DFT results

BaB2O4 (Pbcn, orthorhombic) was studied in HSE06 hybrid DFT, where its calculated minimum direct band gap equals 6.51 eV. Be7Si11C4N14 (Pmc21, orthorhombic) was studied in HSE06 hybrid DFT, where its calculated minimum direct band gap equals 5.02 eV, its mass density equals 3.24 g/cm³ and its decomposition energy ΔE_d (compound minus competing phases) equals 34 meV atom⁻¹. V2Mg3O8 (Cmce, orthorhombic) was studied in HSEsol, where its calculated minimum direct band gap equals 5.15 eV, its mass density equals 3.60 g/cm³ and its decomposition energy ΔE_d (compound minus competing phases) equals -25 meV atom⁻¹. Experiment gives it an optical gap of 3.85 eV (fundamental absorption boundary, optical absorption) and a density of 3.473 g/cm³ (orthorhombic, calculated from unit cell, X-ray). Sn4Cd3PbLi8S15 (Pm, monoclinic) was studied in r2SCAN meta-GGA, where its calculated minimum direct band gap equals 2.24 eV.